Calculated properties

compound  space group  case  method  remark  Hf-177 isotropic HFCC [MHz]  dipolar ¹⁷⁷Hf hyperfine coupling constant T (A∥ = a_iso + 2T) [MHz]
monoclinic HfO2  P21/c  F on O's site next to interstitial F, charge -1, spin 1/2, on the O site with 3 Hf at a mean 2.08 Å, about C1 symmetry, nucleus: Hf with 7 O at 2.05 to 2.26 Å, 3.42 Å from the atom with the most spin  hybrid DFT (HSE06)  hardly checked against measurements for such a metal; the orbital term is left out, and may be large; the isotropic part lacks core polarization  22.0  -0.56